Simulation summary

1. orthorhombic PdSb$_{2}$ (Pnnm, no. 58): DFT-r2SCAN unscreened Drude plasma energy 4.42 eV, lowest principal unscreened plasma frequency 4.12 eV, ħω of the lowest plasmon 16.13 eV, solar energy absorption of an opaque layer 40 %, visible transmittance T$_{vis}$ at a film thickness of 10 nm 13 %, spectral width of the hyperbolic regime 0.00 eV
2. monoclinic La$_{2}$RhSn$_{2}$ (C2/m, no. 12): DFT-r2SCAN R at λ = 450 nm 46 %, R at λ = 550 nm 48 %, R at λ = 633 nm 45 %, R at λ = 650 nm 45 %
3. orthorhombic Ta$_{4}$RhC$_{2}$ (Cmcm, no. 63): DFT-r2SCAN ⟨q$_{Bader}$⟩(Ta) 1.46 e, ⟨q$_{Bader}$⟩(Rh) -1.71 e, ⟨q$_{Bader}$⟩(C) -2.06 e
4. monoclinic C$_{3}$H$_{14}$F$_{2}$N$_{2}$O$_{13}$S$_{2}$U$_{2}$ (P2$_{1}$, no. 4): r2SCAN+rVV10 formation enthalpy -1.42 eV/atom
5. X2 phase Y$_{2}$SiO$_{5}$: DFT-r2SCAN B/G 1.57, longitudinal speed of sound 6.41 km/s, transverse wave speed c$_{T}$ 3.76 km/s, average acoustic velocity 4.17 km/s, Θ$_{D}$ 523 K, amorphous limit of the lattice thermal conductivity 1.4 W m⁻¹ K⁻¹
6. monoclinic MnRhO$_{4}$ (P2$_{1}$/c, no. 14): r2SCAN+U elastic stiffness C11 389 GPa, elastic stiffness C12 203 GPa, elastic stiffness C13 157 GPa, elastic stiffness C22 268 GPa, elastic stiffness C23 173 GPa, elastic stiffness C33 447 GPa
7. CoRh6Ir5 (Immm): DFT-r2SCAN ⟨q$_{Bader}$⟩(Co) 0.51 e, ⟨q$_{Bader}$⟩(Rh) 0.04 e, ⟨q$_{Bader}$⟩(Ir) -0.15 e
8. triclinic CeFeSi$_{2}$ (P$\bar{1}$, no. 2): DFT-r2SCAN bulk elastic modulus 90 GPa
9. monoclinic Sr$_{2}$SnO$_{2}$Se$_{2}$ (C2/m, no. 12): DFT-r2SCAN bulk elastic modulus 57 GPa
10. tetragonal Mg$_{5}$InAl (P4/mmm, no. 123): DFT-r2SCAN In-5s N(E$_{F}$) per eV per In atom 0.091, In-5p N(E$_{F}$) per eV per In atom 0.46, Al-3p N(E$_{F}$) per eV per Al atom 0.57
11. trigonal CeMgNi$_{2}$As$_{2}$ (P$\bar{3}$m1, no. 164): DFT-r2SCAN DOS at E$_{F}$ 0.65 per eV per atom
12. rhombohedral Ba$_{3}$Pt$_{7}$B$_{2}$ (R$\bar{3}$m, no. 166): DFT-r2SCAN L* 74, a* value 3, CIE b* 2, chroma (C*$_{ab}$) 3
13. orthorhombic Hf$_{2}$Co (Pnma, no. 62): DFT-r2SCAN average interband ε₂ between 800 and 2500 nm 26
14. cubic BaLaCrTiO$_{6}$ (F$\bar{4}$3m, no. 216): DFT-HSE06 max abs(m) in Cr atomic spheres 2.40 μB
15. orthorhombic Ca$_{3}$PbF$_{2}$ (Cmcm, no. 63): DFT-r2SCAN bulk elastic modulus 43 GPa
16. tetragonal Tl$_{2}$MgSiS$_{4}$ (I$\bar{4}$2m, no. 121): DFT-r2SCAN atomic volume 24.2 A^3/atom
17. trigonal Cs$_{3}$Hg$_{2}$CdF$_{9}$ (P$\bar{3}$m1, no. 164): DFT-r2SCAN formation enthalpy -2.38 eV/atom
18. hexagonal BaPt$_{3}$Au$_{2}$ (P6/mmm, no. 191): DFT-r2SCAN Bader volume averaged over Ba sites 23.0 Å3, Bader volume averaged over Pt sites 20.4 Å3, Bader volume averaged over Au sites 18.8 Å3
19. monoclinic C$_{13}$H$_{18}$BrNO (P2$_{1}$, no. 4): r2SCAN+rVV10 N NQCC (absolute value) 5.01 MHz, frequency of the uppermost N NQR line 3.77 MHz, main component V$_{zz}$ of the EFG tensor at Br 73.5 ×10²¹ V/m², (V$_{xx}$ − V$_{yy}$)/V$_{zz}$ at the Br site 0.09, Br NQCC (absolute value) 548 MHz, frequency of the uppermost Br NQR line 275 MHz
20. tetragonal Co$_{2}$GaGe (P4/mmm, no. 123): DFT-r2SCAN ρλ along the worst axis 12.6 ×10⁻¹⁶ Ω m², spin polarization of the current 53 %
21. Gd5Lu3O12 (I212121): DFT-r2SCAN depth of the other spin channel's band edge below the valence band maximum 0.09 eV, conduction band edge splitting ΔE$_{c}$ between spin channels 0.03 eV
22. monoclinic Na$_{3}$NiIn$_{2}$O$_{6}$ (C2/m, no. 12): r2SCAN+U m$_{h}$* (∥ b) 4.4 m0, hole effective mass at 7° from [101] 8.4 m0, hole effective mass at 10° from [10$\bar{1}$] 14 m0
23. sinoite (Si$_{2}$ON$_{2}$): GW (G0W0@r2SCAN) theoretical bandgap 7.63 eV
24. tetragonal ordered YTa$_{0.5}$Nb$_{0.5}$Ge (P$\bar{4}$m2, no. 115): DFT-r2SCAN volume magnetization μ$_{0M}$ 0.12 T, spin polarisation at the Fermi level 37 %